r2SCAN run on Cd2HgSTe2 (space group Imm2, No. 44) finished: cell volume per atom = 31.9 Å³ per atom
PET-MAD-S 1.6 (machine-learned potential) run on HfZr2TiN4 (space group Imm2, No. 44), +1.5% (001) biaxial strain finished: cell volume per atom = 11.6 Å³ per atom
PET-OMat-S (machine-learned potential) run on PbSiGe6 (space group Amm2, No. 38), -1.6% [010] uniaxial strain finished: cell volume per atom = 25.4 Å³ per atom
r2SCAN run on RuCuAl2 (space group Cmme), +2.4% uniaxial strain along [100] finished: cell volume per atom = 13.4 Å³ per atom